RPBE//rev-vdW-DF2 run on the reaction Al(CH3CH(CH2)CH3)I* → AlI* + CH3CH(CH2)CH3* on Al-terminated Al3Ta(110) (remark: this method puts whole depositions too far uphill; the surface itself rearranges) finished: reaction energy (each species adsorbed separately) = 0.55 eV
PBE0-D3(BJ) on r²SCAN+rVV10 geometries run on amorphous Zr2Al2O7, one He atom (remark: not checked against measurements; a learned potential made the glass) finished: solution energy at the lowest site (from the free gas, negative if bound, median over 5 cells) = 0.19 eV